First-principles data

- SiO2/Si(001) interface, added S atom (bonded to 1 H at 1.34 Å and 1 Si at 2.12 Å with an angle of 91°; 2.7 Å into the amorphous SiO2 from the interface) at a Si dangling bond (backed by three O) with added SH (charge 0; 3.3 Å into the amorphous SiO2 from the interface) in a stack: hybrid DFT (HSE06) (remark: one small model of the interface) IAO-derived net atomic charge q(S) in the ground state -0.30 e